DFT results

- the reaction Mo(CH2CHCH2)Cp(CO)2* + O* → Mo(CH2CHCH2)(CO)2* + cyclo[CH(O)CHCHCHCH]* on Mo(111): r2SCAN+rVV10//rev-vdW-DF2 (remark: this method puts whole depositions too far uphill) reaction energy with each species adsorbed separately 0.40 eV
- clean (0001) surface of Ti, reaction AlMe3 → AlMe2* + Me* (dissociative adsorption), 1.19 nm² surface cell: r2SCAN+rVV10 (remark: not checked against measurements; other bonds change too; r2SCAN+rVV10's magnetism here may be an artefact) reaction energy from separated reactants to product -3.66 eV
- cyclo[C(CC)CCHCHCH]* → cyclo[C(CC)CCCHCH]* + H* on Al/Ru-terminated RuAl(110): optB88-vdW//rev-vdW-DF2 (remark: not checked against measurements) reaction energy with each species adsorbed separately 0.17 eV
- CCCHC(C)O* → CCCHCC* + O* on θ-CuAl2(101) (Al/Cu-terminated): optB88-vdW//rev-vdW-DF2 (remark: not checked against measurements) reaction energy with each species adsorbed separately -0.88 eV
- reaction Hf(NH2)Cp2* → HfCp2(NH)* + H* on Hf/N-terminated HfN(100): r2SCAN+rVV10//rev-vdW-DF2 (remark: this method puts whole depositions too far uphill; an adsorbate's ring lies on the surface, and has nearly left its metal) reaction energy with each species adsorbed separately -0.64 eV
- reaction HBr* → Br* + H* on Al-terminated γ-TiAl(110) precovered with 7.3 Br per nm², surface cell area 1.37 nm²: r2SCAN+rVV10//rev-vdW-DF2 (remark: not checked against measurements; the surface itself rearranges; an adsorbed state may be short-lived; the layer has a lower arrangement that the search missed; may include a further rebuilding of the surface; the slab's lower magnetic state isn't used) reaction energy with each species adsorbed separately -2.06 eV
- organosilicate glass (SiCOH) with one methyl group to three Si (modelled as Si30C10O55H30), reaction Si-O + CH3OH → Si-OCH3 + H-O of one molecule with one Si-O bond, at one 1.64 Å bond picked as typical, with the attacked Si bonded to 3 O and 1 C, and the leaving O to 2 Si at an angle of 132° to the bond: r2SCAN+rVV10 (remark: this method missed its lab check on reaction energies; the glass is a bond-switching model) reaction energy relative to the gas-phase molecule and the pristine glass (negative = exothermic) 0.19 eV
- reaction Al(CH3CH(CH2)CH3)2(Cp)* → Al(CH3CH(CH2)CH3)(Cp)* + CH3CH(CH2)CH3* on Al-terminated D023-ZrAl3(110): r2SCAN+rVV10//rev-vdW-DF2 (remark: this method puts whole depositions too far uphill) reaction energy with each species adsorbed separately -0.50 eV
- the reaction AlCl2I* → AlCl2* + I* on Al-terminated Ni2Al3(10-11): optB88-vdW//rev-vdW-DF2 (remark: this method puts whole depositions too far uphill) reaction energy with each species adsorbed separately -0.01 eV
- the reaction HCl* → Cl* + H* on Ir(111) precovered with 7.8 Cl per nm², 1.03 nm² cell: r2SCAN+rVV10//rev-vdW-DF2 (remark: not checked against measurements; the search may have missed a lower arrangement of the layer) reaction energy with each species adsorbed separately -0.04 eV
- reaction Si2H6* → 2 SiH3* on Co/Si-terminated CoSi(100) precovered with 0.6 iPr-dad per nm², 1.56 nm² cell, iPr-dad: 1,4-diisopropyl-1,4-diazabutadiene: optB88-vdW//rev-vdW-DF2 (remark: not checked against measurements; it may split as it lands) reaction energy with each species adsorbed separately -0.27 eV
- bond-breaking step HCOOH* → HCOO* + hydrogen adatom on ruthenium (10-15) with a preadsorbed C2H5 density of 5.9 nm⁻², surface cell area 1.35 nm²: r2SCAN+rVV10//rev-vdW-DF2 (remark: not checked against measurements; the layer rearranges into a higher form than its reference, and a lower one may exist; the layer rearranges into a lower form than its reference; the layer has a lower arrangement that the search missed; the search may have missed a lower arrangement of the layer) reaction energy with each species adsorbed separately -1.38 eV
- bromine loss from adsorbed SiBrCH3 (SiBrCH3* → SiCH3* + Br*) on the Si/Ti-terminated C54-TiSi2(131) slab with bulk axes a < b < c: r2SCAN+rVV10//rev-vdW-DF2 (remark: not checked against measurements) reaction energy with each species adsorbed separately -1.12 eV
- hydroxylated (-111) surface of monoclinic HfO2, bearing 2.3 terminal and 2.3 bridging OH groups per square nanometre, reaction O-H* + VCl4 → O-VCl3* + HCl (first ligand exchange), 1.31 nm² surface cell: HSE06-D3(BJ)//r2SCAN+rVV10 (remark: not checked against measurements) energy change from the separated reactants to the separated products, at the energetically preferred site found -2.34 eV
- the reaction SiH2C(CH3)(NCH3)2* → Me-amd* + SiH2* on Ni/Si-terminated NiSi(010) (axes b < a < c), Me-amd: N,N'-dimethylacetamidinate: optB88-vdW//rev-vdW-DF2 (remark: not checked against measurements) reaction energy with each species adsorbed separately -0.87 eV
- fluorinated wurtzite ZnO(10-10), with 11.9 F per nm², ligand transfer F* + CF3COOH → CF3COO* + HF, which hands CF3COO to a top Zn atom (originally bonded to 4 F and 1 O), 1.34 nm² cell: r2SCAN+rVV10 (remark: not checked against measurements; the product has a lower form; the surface is metastable, as it has a lower form) net reaction energy including product desorption, relative to the separated reactants -0.04 eV, desorption energy of the gaseous reaction product 0.60 eV
- the reaction Mo(CH3NCH2)(N(CH3)2)3* → Mo(N(CH3)2)3* + CH3NCH2* on Si-terminated Mo5Si3(110): RPBE//rev-vdW-DF2 (remark: this method puts whole depositions too far uphill) reaction energy with each species adsorbed separately -1.30 eV
- elementary step *SiH3Br → *SiH2Br + *H on tetragonal-phase MoSi2(110) with mixed Mo/Si termination: rev-vdW-DF2 (remark: not checked against measurements) reaction energy with each species adsorbed separately 0.11 eV
- CH3N(CH3)CH2CH(a) → CH3N(CH3)CHCH(a) + H(a) on CoSi2(110)-Co/Si: optB88-vdW//rev-vdW-DF2 (remark: not checked against measurements) reaction energy with each species adsorbed separately 0.25 eV
- the reaction SiH2Cl2* → SiHCl2* + H* on Si-terminated TaSi2(10-12) precovered with 6.5 I per nm², 1.53 nm² cell: RPBE//rev-vdW-DF2 (remark: not checked against measurements; the surface itself rearranges; an adsorbed state may be short-lived; it may split as it lands; the layer rearranges into a higher form than its reference, and a lower one may exist; the search may have missed a lower arrangement of the layer) reaction energy with each species adsorbed separately 1.62 eV
- otherwise H-passivated Ge(110) surface, reaction GeH3SiH3(g) → GeH3* + SiH3* (dissociative adsorption) at two bonded surface atoms (bare Ge and bare Ge), 1.36 nm² surface cell: RPBE//r2SCAN+rVV10 (remark: not checked against measurements; other bonds change too; the product isn't quite the equation's) reaction energy from separated reactants to product 0.53 eV
- reaction Ni(Me-amd)* + H* → Ni* + HMe-amd* on Al-terminated NiAl(100), HMe-amd: N,N'-dimethylacetamidine, Me-amd: N,N'-dimethylacetamidinate: r2SCAN+rVV10//rev-vdW-DF2 (remark: this method puts whole depositions too far uphill) reaction energy with each species adsorbed separately 0.12 eV
- otherwise clean GaAs(001)-β2(2×4) surface, reaction PH3(g) + CH3* → PH2* + CH4(g) (exchange with a surface group; the molecule's H atom bonds to the surface group's C atom, and the rest of the molecule stays on the surface) at a surface Ga atom at the trench's edge, H* on an As next to the site, 2.55 nm² cell: ωB97M-V//r2SCAN+rVV10 (remark: not checked against measurements) overall reaction energy, from separated reactants to separated products -0.14 eV, energy change from the separated reactants to the separated products, at the energetically preferred site found -0.68 eV, reaction energy ΔE, separated reactants → adsorbed products (before desorption) -0.40 eV, energy cost of desorbing the gaseous product from the surface 0.26 eV
- fivefold-coordinated site on GaF3(01-12), ligand transfer F* + HBr → Br* + HF, which hands Br to a top Ga atom (originally bonded to 5 F), 2.01 nm² surface cell: HSE06-D3(BJ)//r2SCAN+rVV10 (remark: not checked against measurements) net reaction energy including product desorption, relative to the separated reactants -0.32 eV, reaction energy before product desorption, relative to the separated reactants -1.54 eV, desorption energy of the gaseous reaction product 1.21 eV
- amorphous Si2N2O terminated with 1.7 NH2, 3.4 OH and 3.4 NH groups per nm², etch step (*O)2Si(OH)2 + H2O(g) + H2O(g) → (*O)Si(OH)3 + *OH + H2O(g) (H2O breaking the Si-O back bond, with a second H2O as the proton's relay; once the site has reacted with 1 H2O), at the silicon atom originally bound to oxygen at 1.61, 1.62, 1.64 and 1.65 Å, with the 1.65 Å bond being cleaved, 1.18 nm² slab model: HSE06-D3(BJ)//r2SCAN+rVV10 (remark: not checked against measurements; its edge-sharing tetrahedra may be unusually reactive; one patch of a glass that a learned potential made; one site of one small amorphous model; the reference surface relaxed to a lower form; the surface is metastable, as it has a lower form) energy of the separated products relative to the separated reactants -0.74 eV, energy of the adsorbed products relative to the separated reactants -1.15 eV
- the reaction ZrF* + H* → Zr* + HF* on Si-terminated ZrSi2(021) (axes c < a < b): optB88-vdW//rev-vdW-DF2 (remark: this method puts whole depositions too far uphill) reaction energy with each species adsorbed separately 2.54 eV
- hydroxylated α-Al2O3(0001) with 15.3 bridging OH/nm², reaction O-AlMe(OiPr)* + O3 → O-Al(OiPr)(CH2-OOOH)* (oxidant's insertion; following O-H* + AlMe2(OiPr) → O-AlMe(OiPr)* + CH4; the grafted Al is bonded to one O and one OH of the surface), 1.37 nm² surface cell: ωB97M-V//r2SCAN+rVV10 (remark: not checked against measurements; other bonds change too) reaction energy from separated reactants to product -5.43 eV
- the reaction SiF3N(CH3)2* → N(CH3)2* + SiF3* on Si/Ti-terminated Ti5Si3(0001): RPBE//rev-vdW-DF2 (remark: not checked against measurements; the program warned about an electronic state) reaction energy with each species adsorbed separately -0.47 eV
- surface reaction Al(CH3)3(ads) + RhCl(PF3)2(ads) → Al(CH3)3Cl(ads) + Rh(PF3)2(ads) on Rh(100): rev-vdW-DF2 (remark: this method puts whole depositions too far uphill; a bond is so stretched that an adsorbate may be little more than its pieces; a ligand is bound by another atom than usual) reaction energy with each species adsorbed separately 1.09 eV
- monoclinic ZrO2(-111) fluorinated to 18.0 F nm⁻², etch step *ZrF4 + HCl(g) → *ZrF4-Cl + H (on 1 O), where Cl is shared with Zr (HCl splitting its H-Cl bond), before the step the site Zr has bonds of 1.97, 1.99 and 2.24 (to O) and 2.02, 2.07, 2.16 and 2.36 Å (to F), 1.33 nm² slab cell: HSE06-D3(BJ)//r2SCAN+rVV10 (remark: not checked against measurements; the product is barely a minimum; the surface is metastable, as it has a lower form) product energy relative to the separated reactants 1.05 eV
- bare amorphous InGaZnO4, etch step F2(g) → F (on 1 O) + F (on 2 Zn) (F2 breaking its F-F bond), 1.16 nm² cell: HSE06-D3(BJ)//r2SCAN+rVV10 (remark: not checked against measurements; a lower product lies off this path; one patch of a glass that a learned potential made) product energy relative to the separated reactants -2.55 eV
- reaction Cu(Cp)* + H* → Cu* + CpH* on Al/Cu-terminated η2-CuAl(001) (axes b < c < a): r2SCAN+rVV10//rev-vdW-DF2 (remark: this method puts whole depositions too far uphill) reaction energy with each species adsorbed separately 0.16 eV